Simulation summary

Formula  Case  Theory  Remark  Result
GaP  Va<sub>Ga</sub>–H<sub>i</sub> pair, charge -2, C3v symmetry, local vibrational mode: the highest of 3, mainly a stretch of P-H  r²SCAN  -  isotope shift of the harmonic wavenumber (D in place of the defect's H) -657.5 cm-1; harmonic H/D wavenumber ratio (D in place of the defect's H) 1.392
monoclinic HfO<sub>2</sub>  Mg<sub>Hf</sub>–S<sub>O</sub> pair, charge +4, at a 3-fold site of O, C1 symmetry, local vibrational mode: the highest of 2  r²SCAN  its lab check passed, but had no case like this  isotope shift of the harmonic wavenumber (³⁴S in place of ³²S at the defect's S) -11.0 cm-1